Task: estimate the DFT (r2SCAN) result for Cd$_2$Cs [Cmce, No. 64] (spin-restricted).
Answer: formation energy -0.1 eV per atom

Task: estimate the r2SCAN+rVV10 result for Tl$_2$Se (thallium(I) selenide) [P31m, No. 157].
Answer: formation energy -0.4 eV per atom
In experiments on Tl2Se (phase not stated), the formation enthalpy is -94.1 kJ/mol (298.15 K).

Q: What does DFT (r2SCAN) give for AgRa$_2$TlTe$_4$ [I-42m, No. 121]?
A: The formation energy is -1.0 eV per atom.

Task: estimate the DFT (r2SCAN) result for Cd$_2$PtLi$_2$ [R-3m, No. 166].
Answer: formation energy -0.4 eV per atom

Q: What does DFT (r2SCAN) give for HfRe2 [P63/mmc]?
A: The formation energy is -0.4 eV per atom.

Q: What does r2SCAN+rVV10 give for ordered CsHg$_{2.5}$Cd$_{0.5}$ [Cmcm, No. 63]?
A: The formation energy is -0.2 eV per atom.

Q: What does r2SCAN+rVV10 give for Cs$_2$PdCl$_6$ (cesium hexachloropalladate(IV)) [P-3m1, No. 164]?
A: The formation energy is -1.5 eV per atom.

Task: estimate the r2SCAN+D4 result for TeIBr [P21/m].
Answer: formation energy -0.2 eV per atom

Q: What does r2SCAN+rVV10 give for SrY4As4 [I4/mmm]?
A: The formation energy is -1.6 eV per atom.

Q: What does DFT (r2SCAN) give for Au$_2$Rh$_2$Ac$_3$ [Cmmm, No. 65]?
A: The formation energy is -0.7 eV per atom.

Task: estimate the DFT (r2SCAN) result for SnMgLi$_2$ [F-43m, No. 216].
Answer: formation energy -0.4 eV per atom

Q: What does DFT (r2SCAN) give for RbNbB2O6 [Cc]?
A: The formation energy is -2.7 eV per atom.

Q: What does DFT (PBE) give for ordered Li$_2$MgGa$_{0.5}$Al$_{0.5}$ [P-4m2, No. 115]?
A: The formation energy is -0.2 eV per atom.

Q: What does DFT (r2SCAN) give for TaBC$_2$ [R-3m, No. 166]?
A: The formation energy is 0.2 eV per atom.

Task: estimate the DFT (r2SCAN) result for CdCuTaTi$_2$ [I4mm, No. 107].
Answer: formation energy 0.0 eV per atom

Task: estimate the DFT (PBE) result for L10 RhTi.
Answer: formation energy -0.7 eV per atom
Experiment gives RhTi (phase not stated) a formation enthalpy of -143 kJ/mol (calorimetry at 1400 K, high-temperature mixing calorimetry).

Q: What does DFT (r2SCAN) give for BaBe2(PO4)2 [C2/c]?
A: The formation energy is -2.9 eV per atom.

Q: What does DFT (r2SCAN) give for Pb$_2$PoO$_6$Te [P2$_1$, No. 4]?
A: The formation energy is -1.2 eV per atom.

Q: What does r2SCAN+rVV10 give for RbB$_2$F$_7$ [P2$_1$, No. 4]?
A: The formation energy is -3.2 eV per atom.

Q: What does DFT (r2SCAN) give for CuY$_4$S$_3$ [I4/mmm, No. 139]?
A: The formation energy is -1.8 eV per atom.

Q: What does DFT (PBEsol) give for TcBa$_2$NaH$_6$ [P-3m1, No. 164]?
A: The formation energy is -0.4 eV per atom.

Q: What does rev-vdW-DF2 give for Hg$_2$O (mercury(I) oxide) [P-1, No. 2]?
A: The formation energy is -0.2 eV per atom.

Task: estimate the DFT (r2SCAN) result for NaTaWB6 [P-6m2].
Answer: formation energy -0.3 eV per atom

Q: What does DFT (PBEsol) give for PdRhSrH$_3$ [I4mm, No. 107]?
A: The formation energy is -0.4 eV per atom.

Q: What does DFT (r2SCAN) give for Li7RhPbSi [Amm2]?
A: The formation energy is -0.3 eV per atom.

Q: What does DFT (r2SCAN) give for PdYCaH$_5$ [I4mm, No. 107]?
A: The formation energy is -0.6 eV per atom.

Q: What does r2SCAN+rVV10 give for Ga$_2$Ba$_5$Se$_8$ [Cmce, No. 64]?
A: The formation energy is -1.9 eV per atom.

Q: What does DFT (r2SCAN) give for Bi7Ta3O18 [C2/m]?
A: The formation energy is -2.0 eV per atom.

Task: estimate the DFT (r2SCAN) result for Ca2GaSiC6 [R3m].
Answer: formation energy -0.2 eV per atom

Q: What does DFT (r2SCAN) give for LiSbTeO$_6$ [R3, No. 146]?
A: The formation energy is -1.4 eV per atom.

Q: What does DFT (r2SCAN) give for TiGa$_3$ZnN$_5$ [C222$_1$, No. 20]?
A: The formation energy is -0.8 eV per atom.

Task: estimate the DFT (r2SCAN) result for Ba3CaPt [R3m].
Answer: formation energy -0.4 eV per atom